First-principles data

DFT-r2SCAN run on RuIn32As7P24 (P1, triclinic), (10-1) slab finished: specific surface energy = 0.7 J m-2
DFT-r2SCAN run on Sc6Se2S (P21/c, monoclinic), (10-3) slab finished: specific surface energy = 1.1 J m-2
r2SCAN+rVV10 run on Bi3Te (Pmm2, orthorhombic), (101) slab finished: specific surface energy = 0.4 J m-2
DFT-r2SCAN run on Bi14Mo5O36 (C2, monoclinic), (11-1) slab (remark: may be polar) finished: specific surface energy = 0.5 J m-2
r2SCAN+rVV10 run on Ag3Sn3Se8 (R-3m, rhombohedral), (0001) slab finished: specific surface energy = 0.3 J m-2
DFT-r2SCAN run on ThNi5Si3 (Pnma), (101) surface, no spin finished: specific surface energy = 1.9 J m-2
DFT-r2SCAN run on WCl2 (Cmce), (100) surface finished: specific surface energy = 0.0 J m-2
DFT-r2SCAN run on Pr2ScSi2 (P4/mbm, tetragonal), (211) slab finished: specific surface energy = 1.2 J m-2
DFT-r2SCAN run on Pr2Ni3P4 (P-4m2), (112) surface, no spin finished: specific surface energy = 1.2 J m-2
DFT-r2SCAN run on Ta2MnFe3 (P63/mmc, hexagonal), (11-21) slab finished: specific surface energy = 2.9 J m-2
DFT-r2SCAN run on La2Ni9Sb (Cmmm, orthorhombic), (101) slab finished: specific surface energy = 1.6 J m-2
r2SCAN+rVV10 run on Ca2Sn2As3P (C2, monoclinic), (31-1) slab (remark: perhaps lowered by a distortion) finished: specific surface energy = 0.7 J m-2
DFT-r2SCAN run on CsMgF3 (Pm-3m, cubic), (211) slab (remark: may be polar) finished: specific surface energy = 1.3 J m-2
r2SCAN+D4 run on BiZr4Te3 (P-6m2), (20-21) surface finished: specific surface energy = 1.0 J m-2
DFT-r2SCAN run on Nb8Rh (R-3, rhombohedral), (5-4-13) slab finished: specific surface energy = 2.6 J m-2
DFT-r2SCAN run on MoRu3P2 (Pmc21), (120) surface finished: specific surface energy = 2.4 J m-2
DFT-r2SCAN run on PbCu2SiS4 (P3221, trigonal), (0001) slab finished: specific surface energy = 0.3 J m-2
DFT-r2SCAN run on Mn5Ga2Si (Cmcm, orthorhombic), (110) slab finished: specific surface energy = 1.6 J m-2
r2SCAN+rVV10 run on Ag2SiTeS2 (Imm2, orthorhombic), (121) slab (remark: may be polar) finished: specific surface energy = 0.5 J m-2
DFT-r2SCAN run on BaGa2Se4 (Cccm, orthorhombic), (011) slab finished: specific surface energy = 0.3 J m-2
r2SCAN+rVV10 run on Cu2ZnIn2S5 (C2221, orthorhombic), (501) slab finished: specific surface energy = 0.7 J m-2
r2SCAN+rVV10 run on Bi8Ge7RuTe20 (Cm), (001) surface finished: specific surface energy = 0.2 J m-2
DFT-r2SCAN run on Y2AgSe (Cmcm), (010) surface finished: specific surface energy = 0.6 J m-2
r2SCAN+U+rVV10 run on alpha-Fe2O3, (10-17) slab finished: specific surface energy = 1.8 J m-2 [lab value: Fe2O3 (R-3c): mean surface energy 1.357 J/m²]